When La<sub>4</sub>GeP<sub>2</sub> (I-42d) is calculated with r2SCAN+rVV10, the atomic volume is 27.0 Å^3/atom.

We ran DFT (r2SCAN) on TiNi<sub>2</sub>Si (Fm-3m) and found that its atomic volume is 11.8 Å^3/atom.

When SnHgS<sub>3</sub> (P2<sub>1</sub>/m) is calculated with HSE06+D3, the atomic volume is 22.7 Å^3/atom.

When Y2GeAs (R-3m) is calculated with r2SCAN+rVV10, the atomic volume is 24.7 Å^3/atom.

We ran r2SCAN+rVV10 on Sn<sub>2</sub>Pt<sub>2</sub>Mg (Pmmn) and found that its atomic volume is 19.5 Å^3/atom.

We ran hybrid DFT (HSE06) on lithium indium diphosphate (LiInP<sub>2</sub>O<sub>7</sub>) (P2<sub>1</sub>) and found that its atomic volume is 12.8 Å^3/atom.

When Fe7Ga (I4/mmm) is calculated with DFT (r2SCAN), the atomic volume is 11.9 Å^3/atom.

When SnMnCaO<sub>4</sub> (Imma) is calculated with r2SCAN+U, the atomic volume is 13.7 Å^3/atom.

When In<sub>3</sub>Pd<sub>2</sub>Y<sub>3</sub> (P-62m) is calculated with DFT (r2SCAN), the atomic volume is 23.4 Å^3/atom.

When Li3Sr3Ni4N4 (Immm) is calculated with DFT (LDA), the atomic volume is 15.8 Å^3/atom.

We ran DFT (r2SCAN) on Ir<sub>2</sub>BaB<sub>2</sub> (I4/mmm) and found that its atomic volume is 17.8 Å^3/atom.

When Al<sub>8</sub>Fe<sub>4</sub>Ca (I4/mmm) is calculated with DFT (r2SCAN), the atomic volume is 14.8 Å^3/atom.